First-principles data

* I6 Ir1 Li1 Rb2 (No. 164): PBEsol CBM effective mass 0.72 mₑ
* Ge1 Si4 Sn1 (No. 44): mBJ CBM effective mass 0.32 mₑ
* Cs2 O4 Te1 (No. 121): LDA CBM effective mass 0.73 mₑ
* Ag1 Hg1 Li1 S4 Si1 (No. 82): PBEsol CBM effective mass 0.23 mₑ
* Hf2 P2 Se1 (No. 164): r2SCAN CBM effective mass 0.37 mₑ
* Ge1 Pd1 S2 Se1 (No. 12): optB88-vdW CBM effective mass 0.38 mₑ
* Rb1 S4 Tl1 Y2 (No. 187): PBEsol CBM effective mass 0.77 mₑ
* LiFeF6 (R-3): rVV10+U CBM effective mass 5.39 mₑ